Calculated properties

Compound & Symmetry & System & Method & Strain normal to the (0001) plane [%] \\
\hline
AlB$_{5}$N$_{6}$ & R32 & (0001) biaxial strain, ε = -1% & PBE+D3(BJ) & -0.010 \\
GaAlB2N4 & P3m1 & +0.75% biaxial strain in the (0001) plane & DFT-PBEsol & -0.213 \\
CsTaS$_{3}$ & P6$_{3}$mc & (0001) biaxial strain, ε = -1% & DFT-r2SCAN & 0.121 \\
Al2Cu & P-3m1 & +1% biaxial strain in the (0001) plane & DFT-PBEsol & -0.514 \\
ordered TiS$_{1.5}$Se$_{0.5}$ & P3m1 & (0001) biaxial strain, ε = -2.4% & PBE+D3(BJ) & 1.145 \\
Cu3Zn2 & R-3m & +3% biaxial strain in the (0001) plane & DFT-PBE & -2.823 \\
BP & P-6m2 & -1% biaxial strain in the (0001) plane & rev-vdW-DF2 & -0.117 \\
Ti$_{2}$AlGaO$_{6}$ & R3 & (0001) biaxial strain, ε = +1.5% & DFT-PBEsol & -1.404 \\
TaSiC$_{2}$ & P3m1 & (0001) biaxial strain, ε = -2.4% & DFT-PBEsol & 1.340 \\
2H-GaP & - & (0001) biaxial strain, ε = +0.75% & DFT-r2SCAN & -0.250 \\
Li$_{8}$HfO$_{6}$ & R$\bar{3}$ & (0001) biaxial strain, ε = +1.2% & DFT-PBEsol & -0.714 \\
GeSb$_{2}$S$_{4}$ & R$\bar{3}$m & (0001) biaxial strain, ε = -0.5% & r2SCAN+rVV10 & 0.418 \\
tetradymite-type Sb$_{2}$SeTe$_{2}$ & - & (0001) biaxial strain, ε = +1.6% & PBE+D3(BJ) & -1.758 \\
MoSSe & P-6m2 & +2% biaxial strain in the (0001) plane & PBE+D3(BJ) & -0.713 \\
ordered Ga$_{0.5}$Al$_{0.5}$As & P3m1 & (0001) biaxial strain, ε = +3.6% & DFT-r2SCAN & -1.266 \\
AlBN2 & P3m1 & +3% biaxial strain in the (0001) plane & DFT-PBEsol & -1.118 \\